DFT results

With ωB97M-V/C-PCM//B3LYP-D4, we obtain for the aqueous cleavage of the Hf-O bond of Hf(OH)3-OY(OH)2(H2O) (a cluster model of doped or mixed HfO2) by acid hydrolysis with H3O⁺ (3 further explicit waters, etchant at 1 mol/L, hydrolysis) (remark: this method missed its lab check; a structure keeps a stray imaginary mode; includes the metal's uptake of water; the metal may hold too few waters; forms with a further bridge, which can be much lower, were left out) a Gibbs free energy of the product complex relative to the separated reactants at 25 °C of -168.9 kJ/mol. With r²SCAN + a Boltzmann size-effect model, we obtain for Rh₂Si (space group Pnma) ((111) top surface, current in that plane and perpendicular to [1-10], single crystal with fully diffuse surfaces) (remark: not checked against measurements; its bulk resistivity comes from a calculation that missed its lab check) a film resistivity ρ at t = 5 nm, T = 295 K of 57.3 μΩ-cm, a film resistivity ρ at t = 10 nm, T = 295 K of 51.1 μΩ-cm and a film resistivity ρ at t = 20 nm, T = 295 K of 48.1 μΩ-cm. With one-shot HSE06 on r²SCAN+rVV10 orbitals and geometries, we obtain for a substrate-free ZrO₂ film 3 cation layers thick, cut parallel to the (010) plane of the monoclinic P21/c crystal (bare) (remark: this method missed its lab check; it may have no barrier to the lower form; only metastable; the k-mesh can miss a band edge) an ionization energy (IE) from the bulk VBM to the mean vacuum level of the two faces of 8.89 eV. With r²SCAN ΔSCF on r²SCAN+rVV10 geometries, we obtain for a surface Ni atom (bonded to 6 Al and 4 Ni, and to S of the adsorbate; 0.1 Å above the adsorbate-free surface's top heavy atom) beside intact adsorbed BuSH on clean NiAl(110) slab (coverage 1.08 per nm²) (remark: its lab check passed, but had no case like this) a Ni 2p3/2 core-level binding energy (CLBE, Fermi-level reference, aligned to one measured peak) of 852.80 eV, a Ni 2p3/2 relative binding energy (substrate line set to zero) of -0.07 eV, a Ni 2p3/2 core-level shift excluding final-state screening, relative to the same line of the substrate of 0.07 eV and a final-state contribution to the Ni 2p3/2 core-level shift relative to the substrate peak of -0.14 eV. Calculations on the gas-phase dissociative electron attachment e⁻ + Cu(OiPr) → Cu⁻ + OiPr with B2GP-PLYP-D3(BJ)//ωB97X-D3(BJ) (remark: not checked against measurements) yield a thermochemical threshold Eth(0 K) of 1.62 eV. With r²SCAN+rVV10 with PBEsol's Born charges and ε∞, we obtain for In/W co-substituted anatase TiO₂ with 2 In and 1 W on the Ti sublattice per 8 f.u. (lowest arrangement found, stress-free, space group P1, the ideal anatase cell's axes a ≤ b, single domain at 0 K and fixed strain) (remark: this method missed its lab check; the cell is polar, so this may be a frozen ferroelectric's response) an isotropic average of the static dielectric tensor of 50.2, a zero-frequency relative permittivity along a of 41.9, a static dielectric tensor component εbb of 88.1 and an εc(0) of 20.6. With r²SCAN on r²SCAN+rVV10 geometries, we obtain for reacted BF3 (split into BF2 (on Co) and F (on Si)) on CoSi₂(111) without adsorbates, its outer trilayer consisting of one Co plane between two Si planes (coverage 0.91 per nm²) (remark: other products may be lower) a WF after adsorption of 5.71 eV. With harmonic transition-state theory on RPBE//rev-vdW-DF2, we obtain for the dissociation step *CHCCHCHC → *CCHCHC + *CH on the (111) facet of Ir (remark: no saddle, as the path falls straight to the products) a decadic logarithm of the forward rate coefficient in s⁻¹ at 200 °C of 2.8, a decadic logarithm of the forward rate coefficient in s⁻¹ at 300 °C of 4.6, a decadic logarithm of the forward rate coefficient in s⁻¹ at 400 °C of 5.8 and a log10 of the site-normalized backward rate constant in s⁻¹ at unit coverages, 300 °C of 2.1. With DFT (LDA), we obtain for ZrO₂ (polar orthorhombic Pca2₁) doped with Mg on 3.12% of the cation sublattice and charge-balanced by vacancies on 1.56% of O sites ((001) film at -2% biaxial strain, one quasi-random Zr31MgO63 cell, uniform polarization reversal with oxygen crossing the cation planes, through Pbcm) (remark: the same calculation in r2SCAN+rVV10 missed its lab check; real films switch at far lower fields) an Ec (intrinsic, max. path slope, forward) of 14.6 MV/cm and an intrinsic Ec from the steepest slope of the path (backward) of 14.6 MV/cm. With r²SCAN with a full core hole, we obtain for the mean spectrum of 8 random O atoms in amorphous InGaO_x (In/Ga = 1/1) (defect-free, quenched sample 2, 1 eV broadening, energy scale calibrated to ZnO's measured peak) (remark: not checked against measurements; a learned potential made the glass) an absolute height of the 1st of 2 peaks in the oxygen K-edge absorption spectrum of 0.90 Mb and a σ_abs at O K-edge peak 2 of 2 of 0.84 Mb. With DFT (PBEsol), we obtain for extra H atom at an interstitial site in an Ru(0001)/a-HfO₂/Ru(0001) sandwich (3.2 Å inside the electrode from interface 1, 10.5×10¹³ per cm²) (remark: one site in one model; not checked against measurements) a formation energy with the electron reservoir at the electrode Fermi level and H₂ molecules as the atomic reservoir of 0.01 eV. Calculations on the reaction HfCp(NMe2)3 → Hf(C5H5)(NMe2)2* + NMe2* (HfCp(NMe2)3 = (cyclopentadienyl)tris(dimethylamido)hafnium) at a full inhibitor layer of 1,3-dimethylimidazol-2-ylidene (bound by IMe → C5H7N2* + ½ H2; 3.4 per nm²), less one molecule per cell, on clean (111) facet of Cu (1.48 nm² cell, gas at 10 Pa) with transition-state theory on optB88-vdW//r²SCAN+rVV10 (remark: not checked against measurements; the inhibitors move aside, over an unknown barrier; with estimated vibrations) yield a log10 of the surface reaction rate constant relative to the adsorbed state, k in s⁻¹, T = 250 °C of -18.6. With ωB97M-V//PBE0-D3(BJ), we obtain for the gas-phase reaction MgCp(NHtBu) → MgCp + NHtBu (remark: not checked against measurements) a reaction enthalpy for bond cleavage at 298 K of 331.2 kJ/mol, a Gibbs free energy of reaction at 298 K and 1 bar of 283 kJ/mol, a Gibbs free energy of reaction at 500 K and 1 bar of 247 kJ/mol and a Gibbs free energy of reaction at 700 K and 1 bar of 211 kJ/mol. With harmonic transition-state theory on r²SCAN+rVV10//rev-vdW-DF2, we obtain for the reaction Al(Me-amd)Cl2* → Al(Me-amd)Cl* + Cl* on Al/Co-terminated CoAl(110) (Me-amd: N,N'-dimethylacetamidinate) (remark: the same calculation in rev-vdW-DF2 missed its lab check on barriers; close to its periodic image, so may depend on the cell's size; the slab's lower magnetic state isn't used) a decadic logarithm of the forward rate coefficient in s⁻¹ at 200 °C of 10.4, a decadic logarithm of the forward rate coefficient in s⁻¹ at 300 °C of 10.8, a decadic logarithm of the forward rate coefficient in s⁻¹ at 400 °C of 11.1, a log10 of the site-normalized backward rate constant in s⁻¹ at unit coverages, 300 °C of 6.9 and a reactive sticking coefficient at 300 °C (log10) of 0.0. Calculations on a Ga atom (bonded to 5 O; to 4 O without the defect; 2.21 Å from the defect) at interstitial H (charge -1; as H on metal; nearest metals Zn at 1.6 Å, In at 2.2 Å, Ga at 2.2 Å, Ga at 3.3 Å and Zn at 3.6 Å) in non-crystalline In–Ga–Zn oxide with [In]:[Ga]:[Zn] = 1:2:1 with DFT (r2SCAN) (remark: such values missed their lab check; a learned potential made the glass; usually not the lowest form at this charge; includes a lasting rearrangement of the glass) yield a C_Q(⁷¹Ga) of -22.5 MHz and an electric field gradient asymmetry parameter of 0.89. With RPBE//rev-vdW-DF2, we obtain for the cyclo-C(CH₂CH₃)CH₂CHCHCHCH adsorption structure on Mo(110) (remark: the same calculation in rev-vdW-DF2 missed its lab check) a ΔE_form (ref. CH₄(g) and H₂(g)) of 8.13 eV. With harmonic transition-state theory on RPBE//rev-vdW-DF2, we obtain for CH₃CHCH* dissociation to CH₃CCH* + H* at the (0001) surface of ruthenium a decadic logarithm of the forward rate coefficient in s⁻¹ at 200 °C of 9.1, a decadic logarithm of the forward rate coefficient in s⁻¹ at 300 °C of 9.8, a decadic logarithm of the forward rate coefficient in s⁻¹ at 400 °C of 10.3 and a log10 of the site-normalized backward rate constant in s⁻¹ at unit coverages, 300 °C of 5.0. Calculations on Y substituting for Al at the (10-14) twin boundary in corundum Al2O3 (charge 0, one solute atom per 0.67 nm²) with DFT (r2SCAN) (remark: not checked against measurements) yield a lowest segregation energy, referenced to a substitutional site in bulk Al₂O₃ (negative values favour segregation) of -2.16 eV. With DFT (r2SCAN), we obtain for an H atom (neighbours Zn at 1.65 Å (which has 3 O), Zn at 1.75 Å (5 O); nearest O at 2.69 and 2.70 Å) at an O vacancy holding two H (charge 0; as two H on metals; the missing O was bonded to 1 In, 1 Ga and 1 Zn; nearest metals Zn at 2.1 Å, In at 2.1 Å, Zn at 2.7 Å, Ga at 3.0 Å and Ga at 3.1 Å) in amorphous InGaZnO4 (cooled at 3 K/ps) (remark: such values missed their lab check, which had only other elements; a learned potential made the glass) a nuclear quadrupole coupling constant C_Q of ²H of -0.040 MHz and an electric field gradient asymmetry parameter of 0.79. Calculations on hexagonal ZrP (space group P63/mmc) with optB88-vdW//rev-vdW-DF2 (remark: not checked against measurements) yield a formation enthalpy at 298 K including harmonic vibrational contributions, with solid Zr and black phosphorus as reference states of -1.455 eV/atom. Calculations on the aqueous cleavage of the Ti-O bond of Ti(OH)2F-OTi(OH)3 (a cluster model of TiO2) by H2O2 (keeping its O-O bond) (3 further explicit waters, etchant at 1 mol/L, a path on which the metal first binds the new group) with LC-ωPBE-D3(BJ)/SMD//B3LYP-D4 (remark: this method missed its lab check; the change with temperature is unreliable; the metal has fewer neighbors than in many solids, so may react far more easily than its film; the metal may hold too few waters; ωB97M-V's barriers on metals are below measured ones; forms with a further bridge, which can be much lower, were left out) yield a log10 of the per-bond transition state theory rate in s⁻¹ at 80 °C in 1 M etchant of 6.6. With HSE06-D3//r²SCAN+rVV10, we obtain for SiMe2Cl2 adsorbed on α-cristobalite SiO2(101) with 2.4 OSiMe3 and 2.4 OH per nm² (coverage 0.61 per nm², intact) (remark: not checked against measurements; one of several forms of this termination) an E_ads (negative for stable adsorption) of -0.50 eV. Calculations on an N atom (in C6H15NSi; bonded to 2 C and Si, and to Ta of the surface) of reacted SiH3(NiPr2) (split into C6H16NSi (on N and Ta) and H (on Ta)) on clean, distorted cubic TaN(100) surface (coverage 0.65 per nm²) with PBEsol ΔSCF on r²SCAN+rVV10 geometries (remark: its lab check passed, but had no case like this; the thin slab distorts; the surface is metastable, as it has a lower form; the slab is probably too thin, so it may be 0.4 eV off; other products may be lower) yield a N 1s core-level binding energy (CLBE, Fermi-level reference, aligned to one measured peak) of 399.18 eV and a N 1s relative binding energy (substrate line set to zero) of 0.55 eV. With DFT (LDA), we obtain for AlN with 16.7% cation-site In doping in the layered-hexagonal (h-BN-type) phase, layers held planar (clamped to the wurtzite phase's (0001) plane at 0% biaxial strain, one quasi-random Al40In8N48 cell) (remark: not checked against measurements) an energy referenced to the wurtzite film of 489.6 meV per formula unit.